DFT results

formula, symmetry, case, method, remark, result
PdAl, P213, "site-exchange disorder, long-range order parameter S = 0.75, with 1 fully ordered and 0 fully disordered", DFT-PBEsol, -, calculated density 7.58 g/cm3; (V − V_perfect)/V_perfect at equal number of lattice sites (uncertainty ≥ 0.5 pp) 2.6 %
"atomic N adsorbed on fluorinated rutile SnO2(110), with 4.7 terminal F and 4.7 bridging F per nm²", -, "coverage 0.78 per nm², reacted: NF (with F from the surface, on Sn)", RPBE-D3//r²SCAN+rVV10, not checked against measurements; depends on the slab's thickness; other products may be lower, reactive adsorption energy from the gas (negative if exothermic) -0.91 eV
alpha-TeO2, P41212, Ru_Te, DD-RSH-CAM, this charge state isn't settled, "nearest-neighbor Ru-O distance (charge state +4) 1.65 Å; Δr(Ru) from the lattice site, q = +4 0.41 Å; nearest-neighbor Ru-O distance (charge state +1) 1.72 Å; Δr(Ru) from the lattice site, q = +1 0.26 Å; nearest-neighbor Ru-O distance (charge state 0) 1.80 Å; Δr(Ru) from the lattice site, q = 0 0.26 Å"
dissociation of adsorbed Ta(CH3)Cl into adsorbed TaCl and CH3 on the Al-terminated Al3Ta(110) surface, -, -, harmonic transition-state theory on optB88-vdW//rev-vdW-DF2, the same calculation in rev-vdW-DF2 missed its lab check on barriers; the saddle has no imaginary mode on a rigid slab, "log10 of the forward rate constant in s⁻¹ at 200 °C 4.5; log10 of the forward rate constant in s⁻¹ at 300 °C 5.9; log10 of the forward rate constant in s⁻¹ at 400 °C 6.9; log10(k_rev/s⁻¹) at 300 °C, per site at unit coverages 8.3"